Computed values

gas-phase reaction Sr(C5Me5)2 + NH3 → Sr(C5Me5)(NH2) + C5Me5H / r2SCAN-D4//PBE0-D3(BJ) (remark: not checked against measurements; the saddle lies below the separated products; the barrier from the reactants' complex may be much higher) / enthalpy of activation at 298 K (one step, relative to separated reactants) 44.5 kJ/mol
bcc iron, $\mathrm{Ag_{Fe}}$ / RPBE / m$_{loc}$ (solute) 0.1 Bohr magnetons / total magnetization change on defect formation 1.0 Bohr magnetons